{"formula": "reaction Al(N(CH3)2)(iPr-amd)* → Al(iPr-amd)* + N(CH3)2* on Al/Ni-terminated NiAl(110)", "case": "iPr-amd: N,N'-diisopropylacetamidinate", "xc": "RPBE//rev-vdW-DF2", "remark": "the saddle has no imaginary mode on a rigid slab; the saddle is mainly another motion than the bond's breaking", "activation energy from the adsorbed reactant [eV]": 1.01}
{"formula": "sixfold-coordinated site on ScF3(100)", "case": "reaction Sc* + 3 F* → Sc vacancy + ScF3(g) at a top Sc atom (originally bonded to 6 F), 1.62 nm² supercell", "xc": "r2SCAN+rVV10", "remark": "not checked against measurements; includes a rearrangement of the surface; the vacancy's form may be peculiar to r2SCAN+rVV10", "energy required for desorption of the etch product [eV]": 4.58}
{"formula": "purple gold", "sg": "Fm-3m", "case": "oxygen trapped by the aluminum vacancy, O–Al coordination number 3, V_Al rearranged to V_Au + Au_Al", "xc": "DFT (r2SCAN)", "remark": "not checked against measurements", "Eb of interstitial O to the vacancy (no ZPE, Eb > 0 for attraction) [eV]": 0.94, "ZPE-corrected binding energy of interstitial oxygen to the vacancy (positive for attraction) [eV]": 0.94}
{"formula": "aqueous dissociation ([Zn(C3H4N2)(H2O)5]^2+ = [Zn(C3H4N2)(OH)(H2O)3]^+ + H2O + H^+)", "case": "ligand, in any protonation state: imidazole", "xc": "r2SCAN-D4/SMD//B3LYP-D4 with 12 explicit outer waters", "remark": "the same calculation in ωB97M-V/SMD missed its lab check; the method's mean absolute error on like measurements is 2.6 log units", "pKa (25 °C)": 5.0}
{"formula": "bixbyite indium(III) oxide", "sg": "Ia-3", "case": "C substitutional on O, charge +4, atom: In with 4 O at 2.06 to 2.18 Å and 1 C at 2.28 Å, 2.3 Å from the defect", "xc": "r2SCAN ΔSCF", "remark": "such values missed their lab check, which had only other elements; metastable, as the same atoms form a lower defect", "In 3d binding energy shift with respect to the corresponding site in the pristine bulk [eV]": 1.76, "In 3d XPS chemical shift vs. the mean of all indium sites in the defect-free crystal [eV]": 1.72, "In 3d BE shift due to initial-state effects, relative to the same lattice site in the pristine bulk [eV]": 1.90, "core-hole screening component of the indium 3d XPS chemical shift vs. the same crystallographic site in the defect-free crystal [eV]": -0.14}
{"formula": "ditantalum boride", "sg": "I4/mcm", "xc": "rev-vdW-DF2", "remark": "not checked against measurements; has imaginary modes", "enthalpy of formation at 298 K (harmonic approximation) [eV per atom]": -0.540}
{"formula": "bare (111) face of copper", "case": "reaction C6H9* + H2O → hexyne + OH* at a full inhibitor layer of 3-hexyne (bound by hexyne → C6H9* + ½ H2; 2.7 per nm²), 10 Pa gas pressure, 1.48 nm² cell", "xc": "transition-state theory on rev-vdW-DF2//r2SCAN+rVV10", "remark": "r2SCAN+rVV10 missed its lab check on layers' densities and losses; a higher saddle may lie on the way; the loss may only thin the layer", "log10 of the net rate per site in s⁻¹ at 150 °C, ignoring competing reactions": -2.7, "log10 of the net rate per site in s⁻¹ at 250 °C, ignoring competing reactions": -2.1, "log10 of the net rate per site in s⁻¹ at 350 °C, ignoring competing reactions": -1.7, "log10 of the net rate per site in s⁻¹ at 450 °C, ignoring competing reactions": -1.3}
{"formula": "Li2BaMg2Ge2", "sg": "R-3m", "case": "r2SCAN structure", "xc": "r2SCAN + spin-orbit coupling + Boltzmann transport with a constant relaxation time", "remark": "the same calculation in r2SCAN missed its lab check on Hall coefficients for a constant mean free path; its Fermi surface is small, so slight doping could change this greatly", "ordinary Hall coefficient for B ∥ a and ωcτ ≪ 1 at 295 K (RH < 0 for electrons) [×10⁻¹⁰ m³/C]": -156, "ordinary weak-field Hall coefficient at 295 K with the field along the c axis (negative for electron-like carriers) [×10⁻¹⁰ m³/C]": 0.457, "295 K ordinary Hall coeff. (low field, avg. over directions, − for electrons, + for holes) [×10⁻¹⁰ m³/C]": -104}
{"formula": "dipolar dissociation (DD) channel e⁻ + RuO3F → F⁻ + [RuO3]⁺ + e⁻ (gas phase)", "xc": "r2SCAN-D4//ωB97X-D3(BJ)", "remark": "not checked against measurements; the double hybrid and the other functionals disagree", "thermodynamic threshold (T = 0 K) [eV]": 10.79}
{"formula": "LuPdGa", "sg": "Pnma", "case": "lattice parameters b < a < c", "xc": "DFT (r2SCAN)", "lattice parameter a [Å]": 6.743, "cell parameter along the b axis [Å]": 4.397, "cell length c [Å]": 7.537}
{"formula": "β-silicon nitride", "case": "C substitutional on Si neighboring a C substitutional on Si, charge +1, spin 1/2, about Cs symmetry, nucleus: C with 4 N at 1.46 to 1.53 Å, part of the defect, 1.46 Å from the atom with the most spin", "xc": "r2SCAN on HSE06 geometries", "Voronoi spin population of the atom [electrons]": -0.013}
{"formula": "amorphous In-Ga-Zn oxide (In:Ga:Zn = 10:1:1)", "case": "O atom (neighbours In at 2.04 Å (which has 5 O), In at 2.22 Å (5 O), In at 2.24 Å (6 O); 2.84 Å from the defect) at an O vacancy holding one H (charge -1; as H on metal; the missing O was bonded to 4 In; nearest metals In at 2.2 Å, In at 2.4 Å, In at 2.5 Å, In at 2.6 Å and In at 2.6 Å)", "xc": "LAK on r2SCAN geometries", "remark": "such values missed their lab check; a learned potential made the glass; it may ionize in a larger cell; metals trap two of the electrons, and in HSE06 such forms are almost never as stable as charge +1", "¹⁷O quadrupolar coupling constant C_Q [MHz]": 4.19, "asymmetry parameter η of the electric field gradient tensor": 0.56}